Simulation summary

## orthorhombic Ba2CuWO6 (Cmc21)
r²SCAN+U results
shear modulus of elasticity: 54 GPa

## orthorhombic Pt2Ag5H4 (Cmmm)
r²SCAN+D4 results
shear modulus of elasticity: 13 GPa
Young's modulus: 36 GPa

## Ge2SiAs3 (C2/m)
r²SCAN+rVV10 results
shear modulus of elasticity: 24 GPa
Young's modulus: 58 GPa

## trigonal Mg4Ti2O3N3 (P-3m1)
r²SCAN results
shear modulus of elasticity: 159 GPa
Young's modulus: 377 GPa

## rhombohedral HfZr2B6 (R-3m)
r²SCAN+rVV10 results
shear modulus of elasticity: 246 GPa
Young's modulus: 556 GPa

## monoclinic MgGaSiAs3 (Cc)
r²SCAN+rVV10 results
shear modulus of elasticity: 36 GPa
Young's modulus: 92 GPa

## orthorhombic LiCu2Sn (Pmmn)
r²SCAN results
shear modulus of elasticity: 30 GPa
Young's modulus: 79 GPa

## monoclinic PtPo7O16 (C2)
r²SCAN results
shear modulus of elasticity: 53 GPa
Young's modulus: 125 GPa